Simulation summary

When SnGe3Se2Te2 in R3m is calculated with DFT-r2SCAN, the hole effective mass mh* harmonically averaged over directions is 0.180 m_e.